Calculations on a regular Si-N bond near the nitridated SiO2/4H-SiC interface on either polar face of 4H-SiC (0.3 Å into the amorphous SiO2 from interface 1, the Si face, (0001), of 4H-SiC against nitrided SiO2, total charge 0, reaction: Si-N + HF → Si-F + H-N) with HSE06 (remark: one path at one site in one model; an end point may not be fully relaxed; more than one step, with one saddle converged; not checked against measurements) yield an E_TS − E(site⁰) − E(HF, gas) of 1.94 eV.